{"compound": "MgScCl4", "space_group": "P-3m1", "system": "element: Sc", "method": "r2SCAN+U+V", "average linear-response Hubbard U (r2SCAN) [eV]": 4.19, "mean linear-response V (metal–ligand, r2SCAN) [eV]": 0.29}
{"compound": "manganese iron fluoride (MnFeF₅)", "space_group": "C2/c, No. 15", "system": "element: Mn", "method": "r2SCAN+U+V", "average linear-response Hubbard U (r2SCAN) [eV]": 5.95, "mean linear-response V (metal–ligand, r2SCAN) [eV]": 1.11}